Computed values

Task: estimate the HSE result for the orthorhombic GaInSSe(100) surface (space group Pmn2$_{1}$, No. 31) (slab thickness = 9.7 Å).
Answer: ionization potential 6.12 eV

Q: What does EV93 give for the monoclinic AlCa$_{2}$GeAs(010) surface (space group P2$_{1}$/m, No. 11) (slab thickness = 16.9 Å)?
A: The ionization potential is 3.37 eV.